Simulation summary

crystal & space group & system & functional & result \\
\hline
CrZrN2 & #123 & - & MACE-MPA-0 (machine-learned potential) & elastic stiffness constant C44 72.83 GPa \\
Ge3SiO8 & Pmmm & Ga substituting for Ge (site 3 of 3), 1 in 12 & r²SCAN & substitution energy E_sub 1.30 eV \\
Pb3Se2Te & #11 & (010) surface, 6.6 Å thick film & HSE06@PBE & E_vac − E_CBM 3.87 eV \\
Y4SeSTe4 & #44 & O(i)^0, supercell of 30 atoms & r²SCAN+D3(BJ) & calculated max. energy gap near EF 0.953 eV; calculated gap between the highest occupied and lowest unoccupied levels 0.953 eV \\